DFT results

We ran DFT (r2SCAN) on F_i in a-In-Ga-Zn-O (In:Ga:Zn = 1:1:4) (E_F = E_CBM, μ = ½E(F2)) (remark: a learned potential made the glass; not checked against measurements) and found that its site-to-site standard deviation of the formation energy in charge state -1 is 0.18 eV.